a shorted capacitor of polar (Pca21) Hf0.5Zr0.5O2 (001) between W(110) electrodes, 8 cation planes thick, ordered alloy, at +2% biaxial strain, bcc W strained to fit the film, abrupt single-domain model, polarization counted from cubic fluorite / RPBE on r2SCAN+rVV10 geometries (remark: not checked against measurements) / internal electric field along the film normal (positive along the polarization): 3.5 MV/cm